First-principles data

r2SCAN+rVV10 gives a nonpolar o-phase (Pbcn) Hf₀.₅Zr₀.₅O₂ (001) film with 5 layers of metal ions and vacuum on both sides (pristine surface, alternating planes of hafnium and zirconium, indexed using lattice parameters 5.0, 5.7 and 5.2 Å) (remark: not checked against measurements) a surface energy γ (mean of both faces) of 1.95 J m-2, an energy with respect to the bulk monoclinic (P21/c) phase of 816.2 meV per cation, a bulk energy difference ΔE, parent phase minus monoclinic (P21/c) phase of 131.8 meV per cation and a magnitude of the vacuum-level offset between the two faces of 0.00 eV.

HSE06 hybrid DFT predicts that the V_O–V_O center in monoclinic zirconium oxide (charge +1, spin 1/2, on the O site with 4 Zr at a mean 2.21 Å and the O site with 3 Zr at a mean 2.09 Å, about C1 symmetry, nucleus: Zr with 5 O at 2.03 to 2.23 Å, 3.47 Å from the atom with the most spin) (remark: not checked against measurements) has an e²qQ/h (⁹¹Zr) of -47.7 MHz and an asymmetry parameter of the electric-field-gradient (EFG) tensor of 0.78.

optB88-vdW//r2SCAN+rVV10 gives the reaction Mo(C6H6)2 → Mo(C6H6)* + C6H6 on Si(100)-2×1:H, with a single H on every dimer atom (1.18 nm² surface unit cell) (remark: r2SCAN+rVV10 missed its lab check on barriers; a lower path may exist; other bonds change too; the saddle covers only part of the step) a surface reaction barrier starting from the adsorbed state of 1.57 eV.

r2SCAN+rVV10 predicts that the reaction SiH4(g) → SiH3* + H* (dissociative adsorption; SiH3 goes to the As atom and H to the Al atom) at two bonded surface atoms (bare Al and bare As) on clean (110)-oriented AlAs surface (1.36 nm² surface cell) (remark: its k-points omit Γ, so the gap may be too wide) has a calculated HOMO–LUMO gap of the thin slab before reaction (including surface states) of 1.85 eV and a calculated thin-slab band gap including surface states with the products adsorbed of 1.93 eV.

HSE06 (partly with r2SCAN force constants) + T-matrix and Boltzmann transport predicts that Au_Ga in rhombohedral IGZO (R3m) (ordered model, q = 0, defect density 1e20 cm⁻³, orientational average) (remark: the same calculation in r2SCAN missed its lab check; the real, disordered material conducts heat much less well) has a κ_lat at 300 K with boundary scattering (L = 20 nm) of 4.82 W/(m·K), a κ_lat at 300 K with boundary scattering (L = 100 nm) of 7.59 W/(m·K) and a κ_lat at 300 K with boundary scattering (L = 1000 nm) of 11.9 W/(m·K).

r2SCAN meta-GGA predicts that Zn at the Rh/β-Si₃N₄ coincidence phase boundary, (111) plane of Rh against (0001) plane of β-Si₃N₄ (solute coverage 1 atom per 1.56 nm², 25:3 coincidence cell, 30° rotation, Si₃N₄ strained 2% and 2%) (remark: this method missed its lab check; an idealized interface, with no sites tried inside the Si3N4; the host has moments that may be an artifact; includes a transfer of charge that parted faces wouldn't have) has a Rice-Wang embrittlement energy per solute atom, signed negative for embrittlers and positive for cohesion enhancers, solute ending up on the Si₃N₄ fracture surface of 0.96 eV and a solute-induced change in the work of separation per unit area, with the solute left on the Si₃N₄ fracture surface of 0.10 J m-2.

r2SCAN with spin–orbit coupling + Boltzmann transport with a constant relaxation time gives hexagonal YZnAl (P6₃/mmc) (r2SCAN lattice parameters and atomic positions) (remark: the same calculation in r2SCAN missed its lab check on Hall coefficients for a constant mean free path) an ordinary RH (B ∥ a, B → 0, 295 K) of 1.08 ×10⁻¹⁰ m³/C, a low-field ordinary RH (295 K, H ∥ c) of 3.01 ×10⁻¹⁰ m³/C and an ordinary Hall coefficient R0 in the weak-field limit at 295 K, averaged over directions (negative for electron-like carriers) of 1.72 ×10⁻¹⁰ m³/C.

GGA-PBEsol predicts that V_Al in cubic Al₂Y (Fd3̄m) (remark: the same calculation in r2SCAN missed its lab check on diffusion in compounds) has an effective energy of formation of the defect at 300 °C, stoichiometric crystal of 1.65 eV.

ωB97M-V//ωB97X-D3(BJ) predicts that the gas-phase dissociation CoCl2(SMe2)⁺ → CoCl2 + Me2S⁺ (remark: not checked against measurements; a ground state's spin is unsure) has an E_diss at 0 K of 0.43 eV.

ωB97M-V//ωB97X-D3(BJ) predicts that the gas-phase ion-pair formation e⁻ + CH2FCH=CH2 → CH2FCHCH⁺ (rearranged) + H⁻ + e⁻ (parent molecule: 3-fluoropropene) (remark: not checked against measurements) has a thermochemical onset at 0 K of 11.79 eV.

PBEsol on HSE06 geometries predicts that Mn_Si in beta-trisilicon tetranitride (P6₃/m) (charge -1, spin 2, about Cs symmetry, nucleus: Si with 4 N at 1.70 to 1.74 Å, 2.99 Å from the atom with the most spin) has a Voronoi spin population of the atom of 0.011 electrons.

binary-encounter-Bethe (BEB) theory on Hartree-Fock orbitals with an ωB97M-V threshold gives gaseous SnH3F (name: fluorotrihydridotin) a maximum total electron ionization cross section σ_max of 5.69 Å².

DD-PBE0 on HSE06 geometries predicts that Si_N in wurtzite aluminium nitride (charge +1, spin 1, about Cs symmetry, nucleus: Al with 3 N at 1.84 to 1.87 Å and 1 Si at 2.31 Å, 2.31 Å from the atom with the most spin, mean of 2 alike) has a ²⁷Al quadrupolar coupling constant of 9.32 MHz and a Voronoi spin population of the atom of 0.126 electrons.

r2SCAN meta-GGA gives polar orthorhombic (Pca21) Hf0.5Zr0.5O2 with Gd on 3.12% of the cation sites, Ga on 3.12% of the cation sites and compensating vacancies on 1.56% of the O sites (stress-free, one quasi-random Hf15Zr15GdGaO63 cell, uniform polarization reversal with the polar and spacer layers swapping roles) (remark: not checked against measurements) a ferroelectric switching barrier of 40.5 meV per formula unit, a total energy change on polarization reversal with the dopant configuration frozen of 11.6 meV per formula unit and a ½ΔP on switching, c-axis component of 46.2 μC/cm².

ωB97M-V//ωB97X-D3(BJ) predicts that the gas-phase reaction e + NiOF → NiO + F⁺ + 2e (remark: not checked against measurements; the double hybrid and the other functionals disagree) has a thermochemical onset at 0 K of 21.94 eV.

ωB97M-V//ωB97X-D3(BJ) predicts that gaseous Nb(vinyl)F3 (name: trifluoro(vinyl)niobium) (remark: not checked against measurements) has an adiabatic ionisation potential (AIP) for forming the rearranged cation of 7.45 eV.

r2SCAN meta-GGA gives Mo_Ga in α-gallium mononitride (N↑ − N↓ equivalent to 0 μB at q = +3 and 1 μB at q = +2) (remark: such barriers missed their lab check, and real ones can be far lower) a non-radiative electron-capture barrier by Marcus theory, starting from charge state +3 of 0.82 eV, a classical hole-capture energy barrier from the crossing of the configuration-coordinate curves, initial charge +2 of 0.00 eV and a Marcus barrier for hole capture in charge state +2 of 0.00 eV.

r2SCAN+rVV10 gives one Re atom on free-standing pristine monolayer 1T-PtS2 (remark: not checked against measurements; assumes that the spin changes freely) an out-of-plane migration barrier through the layer from the landing site of 1.73 eV and a permeation barrier across the sheet, referenced to the lowest-energy site of 1.74 eV.

r2SCAN on HSE06 geometries predicts that the Ga_Si–Hᵢ center in α-quartz silicon(IV) oxide (charge -1, spin 1/2, about C1 symmetry, nucleus: O with 1 Si at 1.57 Å and 1 Ga at 1.82 Å, 1.82 Å from the atom with the most spin) (remark: this charge is never the stable one; in a test radical the isotropic part was over 25% off the all-electron value) has a ¹⁷O isotropic hyperfine coupling constant of -95.4 MHz and an anisotropic ¹⁷O hyperfine coupling constant b (A∥ = a + 2b) of -10.7 MHz.

PBEsol on r2SCAN+rVV10 geometries predicts that a β-Ga₂O₃ film (C2/m phase, (010) orientation, free-standing, 10 cation layers) (orientation given for a 12.2 × 3.0 × 5.8 Å bulk cell, each surface carrying 3 adsorbed HCl per 69 Å²) (remark: not checked against measurements) has a surface energy γ (mean of both faces, relative to the crystal and free HCl at 0 K) of 0.07 J m-2, an energy relative to the bulk β (C2/m) phase and free HCl at 0 K of 14.4 meV per cation and a ΔE_ads per HCl vs. the bare slab (exothermic if negative) of -1.863 eV.

HSE06 hybrid DFT gives the arsenic dangling-bond site (2 Ga + 1 In back bonds) with extra F near the interface that Al₂O₃ forms with the (110) surface of In₀.₅Ga₀.₅As (In₀.₅Ga₀.₅As side of interface 2, the lower (110) face of In₀.₅Ga₀.₅As against Al₂O₃, 1.0 Å in) (remark: one site in one model; a lower structure may be missing; the passivant also bonds to other atoms; the passivant doesn't stay bonded at the defect; the defect moves or rebonds away from this site; this method missed its lab check) an Et − Ev (0/-2), In₀.₅Ga₀.₅As of 0.27 eV.

RPBE//rev-vdW-DF2 predicts that cyclo[CH₂CH₂CH₂CH₂CH₂]* + * → cyclo[CH₂CH₂CH₂CH₂CH]* + H* on NiAl(110) (Al/Ni-terminated) (remark: the reactant is unbound in this method, so this means little) has an Ea from the adsorbed reactant of 1.64 eV.

RPBE + defect scattering theory predicts that Snᵢ in cubic cobalt disilicide (Fm3̄m) (remark: not checked against measurements; may not be converged with the cell's size) has a residual resistivity per atomic percent in the dilute limit of 7.86 μΩ cm per at.%.

rev-vdW-DF2//r2SCAN+rVV10 gives the reaction Ru(C6H6)(chd) → Ru(chd)* + C6H6* (Ru(C6H6)(chd) = (benzene)(1,3-cyclohexadiene)ruthenium) at a full inhibitor layer of acetylacetone (enol) (bound by Hacac → C5H7O2* + ½ H2; 2.5 per nm²) on clean ruthenium (0001) surface (1.57 nm² surface unit cell) (remark: not checked against measurements; from a constrained structure, not a true saddle; the inhibitors move aside, over an unknown barrier; the true top may be higher) a ΔE‡ relative to the separated reactants of 1.81 eV, a surface reaction barrier starting from the adsorbed state of 2.57 eV and a shift of the transition-state energy by the inhibitor, inhibited less uninhibited surface, each at its best site of 4.37 eV.

r2SCAN+rVV10 gives the etch step *Hf + *OH + HCl(g) + H2O(g) → *Hf-Cl + H2O(g) + H2O(g) (HCl turning OH into H2O, with H2O as the proton's relay) on aminated monoclinic HfO2(001), with 3.8 bridging NH2 and 3.8 bridging OH per nm² (1.06 nm² cell) (remark: not checked against measurements; the surface is metastable, as it has a lower form) a total binding energy of the two co-adsorbed molecules before reaction (negative if bound) of -0.88 eV and a best-site net reaction energy including product desorption, relative to the separated reactants of 0.69 eV.

DFT-LDA predicts that sphalerite-structure AlN:La (25 at.% of cations) (fully relaxed Al₃₆La₁₂N₄₈ supercell, one special quasi-random structure) (remark: not checked against measurements) has a cell parameter a of 4.613 angstrom.

PBE0-D3(BJ)/SMD//B3LYP-D4 with 12 explicit outer waters gives the reaction of aqueous [Pb(H₂O)₆]2+ with Cl- to form [PbCl(H₂O)₃]+ and 3 H₂O (remark: the same calculation in ωB97M-V/SMD missed its lab check; the method's mean absolute error on like measurements is 2.2 log units) a log10 K_assoc at T = 25 °C of 3.3.

r2SCAN meta-GGA gives the substitutional-interstitial Ti-H pair (Ti on the Mo site) in cubic molybdenum (Im3̄m) (108-site supercell, pair separation 2.81 Å, 2 common host neighbors, H coordinated by 4 Mo) (remark: not checked against measurements) a binding energy (positive for attraction) of 0.098 eV.

RPBE gives Al substituting for Ni at the coincidence interface of NiAl(110) with bcc Ta(110) (one antisite defect in every 0.70 nm², 2:3 surface cells coincident, 0° twist, Ta lattice strained by 0.1% and 0.1%) (remark: the same calculation in r2SCAN missed its lab check; an idealized interface, with no sites tried inside the Ta; the conductor would break within itself first) a Rice–Wang change in the work of separation per antisite atom on the NiAl fracture surface (negative if embrittling) of -0.59 eV.

ωB97M-V//ωB97X-D3(BJ) predicts that the gas-phase dissociative ionization e⁻ + BHMeCl → BHMe + Cl⁺ + 2 e⁻ (remark: not checked against measurements) has a thermochemical onset at 0 K of 18.41 eV.

HSE06 hybrid DFT gives H interstitial in an amorphous SiO₂ stack sandwiched between TiN(001) electrodes, with 1.7 more O atoms per nm² (8.0 Å from the electrode's outer plane at interface 1, in the amorphous SiO₂, 8.6×10¹³ per cm²) (remark: one site in one model; a lone defect's would differ; only one void was searched; not checked against measurements) a ΔEf at the gate-electrode Fermi level, H₂ molecules as reference of 1.71 eV.

LAK on r2SCAN geometries gives a Zn atom (bonded to 4 O; 3.64 Å from the defect) at interstitial H (charge +1; as a hydroxyl; nearest metals Ga at 2.5 Å, Zn at 2.5 Å, Zn at 2.5 Å, Zn at 2.6 Å and Zn at 2.9 Å) in In-Ga-Zn oxide (amorphous, 1:1:4 metal atomic ratio) (remark: such values missed their lab check; a learned potential made the glass) a nuclear quadrupole coupling constant C_Q of ⁶⁷Zn of 12.7 MHz.